Simulation summary

Q: What does DFT-PBEsol give for a (010) slab of VMo₂GeSi₅ (Cm) (film 6.8 angstroms in thickness)?
A: The γ_surf is 2.3 J/m2.